Calculated properties

Formula  Space group  Theory  G-modulus [GPa]  Tensile modulus [GPa]
CrP  Pnma  DFT (r2SCAN)  92  204